At the r²SCAN level, Pd$_{3}$Bi$_{2}$S$_{2}$ (I2$_{1}$3, no. 199) shows a volume per atom of 21.1 Å3/atom.
According to r²SCAN, Sc$_{3}$TaN$_{4}$ (Cmmm, no. 65) has a compression modulus of 248 GPa.
At the r²SCAN level, Ti$_{3}$VReCoO (I4$_{1}$md, no. 109) (remark: the magnetic order is undecided) shows a net magnetization of 0.12 Bohr magnetons per atom.
According to r²SCAN, the (510) surface of Y4Hf5N10 (C2/m) has a work function Φ of 2.01 eV.
According to r²SCAN, Hf$_{14}$Ti$_{4}$Os$_{15}$Au$_{5}$ (C2/m, no. 12) (no spin) has a formation energy from the elements of -0.66 eV per atom.
According to r2SCAN+rVV10, Ho$_{2}$OCl$_{3}$ (C2/m, no. 12) (remark: 4f moments left out) has a net magnetization of 0.00 Bohr magnetons per atom.
At the r²SCAN level, Sc$_{5}$SbSe$_{5}$ (C2/m, no. 12) shows a compression modulus of 69 GPa.
According to r2SCAN+rVV10, Li$_{2}$AgAs (Cmcm, no. 63) has a G-modulus of 17 GPa and a Young's modulus E of 45 GPa.
At the r2SCAN+rVV10 level, CsBiO$_{2}$ (C2/c, no. 15) shows a volume per atom of 23.4 Å3/atom.
According to G0W0 with the Bethe-Salpeter equation (from r2SCAN), TlBaHfTaO6 (F-43m) (remark: estimated for the indirect exciton, with the direct one at 3.60 eV) has a computed G0W0+BSE optical gap of 3.34 eV.
According to r²SCAN, the (121) surface of Sc5Ir4Ga (P4/m) has a surface energy γ of 1.86 J/m^2.
According to r²SCAN, ThCr2Si2-type SmCo2Si2 (remark: 4f moments left out) has a net magnetization of 0.00 Bohr magnetons per atom.